Calculated properties

Task: estimate the SevenNet-0+D3(BJ) (machine-learned potential) result for the lithium indium tin oxide LiInSn2O6 in R3.
Answer: Voigt–Reuss–Hill shear modulus 65.30 GPa, Hill Young's modulus EH 169.4 GPa, C11 239.4 GPa, C12 108.8 GPa, C13 92.27 GPa and C33 195.1 GPa